DFT results

Crystal	Space group	Case	measured	Method	Work function [eV]
copper scandium nitride (CuSc6N4)	I4/mmm	(110)-oriented surface	-	r²SCAN	2.92
magnesium zinc silicide (MgZnSi)	Cmmm	(111)-oriented surface	-	r²SCAN	4.74
nickel nitride (Ni3N)	P6_322	(0001)-oriented surface, ISPIN = 1	-	r²SCAN	5.40
LaWB4	Pbam	(110) surface	-	r²SCAN	3.58
Mg6Pt3Sn	P4/mmm	(001) surface	-	r²SCAN	4.50
nickel silicide (Ni3Si2)	P2_1/m	(012)-oriented surface, ISPIN = 1	-	r²SCAN	4.91
intermetallic Os2TiAl	P4/mmm	(110)-oriented surface	-	r²SCAN	4.88
Hf3C2O	P-3m1	(0001)-oriented surface	-	r²SCAN	4.33
copper germanide (Cu3Ge)	I4/mmm	(112)-oriented surface	Cu3Ge (ε1, orthorhombic, Pmmn): work function 4.47 eV (film, epitaxial on c-plane sapphire, average, calibrated against HOPG, KPFM)	r²SCAN	4.79
Sb2Te	P-3m1	(01-12) surface	-	r2SCAN+rVV10	4.30
InPb2Bi	I4/mmm	(110) surface	-	r²SCAN	3.97
magnesium hafnium zirconium nitride (MgHfZrN3)	C2/m	(131)-oriented surface	-	r²SCAN	2.15
HfGeTe	P4/nmm	(001)-oriented surface	-	r²SCAN	4.67
Ba3Au4Ga4	Immm	(107) surface	-	r²SCAN	3.14
chromium boride (CrB2)	P6_3/mmc	(10-10)-oriented surface	CrB2 (P6/mmm): work function 3.36 eV	r²SCAN	5.07
scandium carbide (Sc3C4)	P4/mcc	(110)-oriented surface	-	r²SCAN	3.16
W3Ge	Pm-3n	(210) surface	-	r²SCAN	4.57
intermetallic Ra2Pb	Fm-3m	(110)-oriented surface	-	r²SCAN	2.31
magnesium palladium telluride (MgPd5Te2)	I4/mmm	(001)-oriented surface	-	GGA-PBEsol	4.50
intermetallic LiAu2Sn	Fm-3m	(311)-oriented surface	-	r²SCAN	4.32
tantalum tungsten silicide (Ta2W3Si10)	C2/m	(114)-oriented surface	-	r²SCAN	4.12
barium lanthanum silver oxide (BaLaAg2O4)	P4/mmm	(201)-oriented surface	-	r²SCAN	3.49
InTe-II	-	(100)-oriented surface	-	r2SCAN+rVV10	4.45
tantalum aluminum antimonide (Ta5AlSb2)	I4/mcm	(101)-oriented surface	-	r2SCAN+rVV10	4.44
L12 Ni3Si	-	(111)-oriented surface, ISPIN = 1	-	r²SCAN	5.08
α-Zr	P63/mmc	(11-22) surface	Zr (P63/mmc): work function 4.21 eV (polycrystal, thermionic)	r2SCAN+D4	3.54
indium telluride (In2Te)	P4/nmm	(111)-oriented surface	-	r2SCAN+rVV10	4.36
Bi3O3S	P-31m	(0001)-oriented surface	-	r²SCAN	3.73
intermetallic Rh3Ga7	Im-3m	(211)-oriented surface	-	r²SCAN	4.26
intermetallic Sr3Ir	Cmcm	(010)-oriented surface	-	r2SCAN+rVV10	2.88
tungsten rhenium boride (W2Re6B)	P-3m1	(01-11)-oriented surface	-	r²SCAN	4.82
Nb2Ni	P42/mnm	(201) surface	-	r²SCAN	3.90